Calculated properties

formula & space group & system & method & remark & result \\
\hline
C$_{8}$H$_{12}$Br$_{4}$ & P2$_{1}$/c & - & r²SCAN+rVV10 & - & average on-site force constant of C 721 N/m; average on-site force constant of H 228 N/m; average on-site force constant of Br 112 N/m \\
johachidolite (CaAlB$_{3}$O$_{7}$) & - & - & r²SCAN & - & centre of the most intense infrared absorption band 1242 1/cm; band strength A of the most intense IR absorption 2142 km/mol; sum of IR intensities 10766 km/mol; maximum polar LO phonon wavenumber 1400 1/cm \\
Cr1 N2 Sc1 & R$\bar{3}$m & 300 K & r²SCAN & - & phonon frequency at 50% of cumulative κ$_{lat}$ (grain size 100 nm) 194 1/cm; phonon frequency at 90% of cumulative κ$_{lat}$ (grain size 100 nm) 377 1/cm \\
Rh4 Zr3 & R$\bar{3}$ & - & r²SCAN & - & upper limit of the phonon spectrum 225 1/cm; mean phonon frequency 139 1/cm; Θ$_{D}$ from the first moment of the phonon DOS 267 K; max. phononic bandgap width 0 1/cm; ZPE 25.9 meV per atom; c$_{v}$ at 298 K 0.244 J/g·K \\
Cu2PO4 & P-1 & - & r²SCAN & - & nearest-neighbour bond length d(P–O) 1.51 Å; nearest-neighbour bond length d(Cu–O) 1.85 Å \\
Hf3SiO8 & P-43m & - & r²SCAN & signs depend on the cell's orientation & electronic contribution to the electro-optic coefficient r41 0.56 pm/V \\
Cr1 Fe1 O3 & R$\bar{3}$ & 600 K & r²SCAN+U & - & lattice thermal conductivity 7.4 W m⁻¹ K⁻¹; monoisotopic lattice thermal conductivity 7.4 W m⁻¹ K⁻¹; polycrystalline lattice thermal conductivity (100 nm grain size) 5.3 W m⁻¹ K⁻¹; lattice contribution to the thermal diffusivity 1.9 mm²/s; volumetric heat capacity at constant volume 3.84 MJ/(m³ K); anharmonic phonon line width in % of frequency (heat-capacity-weighted average) 2.7 \\
Cs1 Se4 Y1 & P4/nbm & - & r²SCAN+rVV10 & - & square root of the per-axis mean-square displacement (MSD) of Cs at 298 K 0.152 Å; square root of the per-axis mean-square displacement (MSD) of Y at 298 K 0.103 Å; square root of the per-axis mean-square displacement (MSD) of Se at 298 K 0.112 Å \\
Ag1 As1 Ba1 & P$\bar{6}$m2 & - & r²SCAN+rVV10 & without LO-TO splitting & highest-frequency Γ mode without LO–TO splitting 167 1/cm \\
BaSrCa2S4 & Imma & - & r²SCAN and r²SCAN+rVV10 & - & ε$_{∞}$ 4.53; ε$_{ionic}$ 6.83; refractive index (RI) 2.13; Δn 0.006; sub-gap reflectivity R 0.130; electronic polarizability 27.1 Å³ per formula unit \\
Cu1 Ir1 S4 Sn1 & Imma & 600 K & r²SCAN & - & percentage ratio of third-order to harmonic forces under classical thermal sampling 21; percentage contribution of four-phonon processes to the scattering of heat-carrying phonons 18; percentage contribution of tunneling to thermal conductivity 8 \\
La2AgInS5 & Cmc21 & - & r²SCAN & - & largest electro-optic tensor element r$_{ij}$ 1.64 pm/V; maximum electro-optic figure of merit n³r 34.4 pm/V; maximum n³r/ε with ε along the applied field 1.63 pm/V \\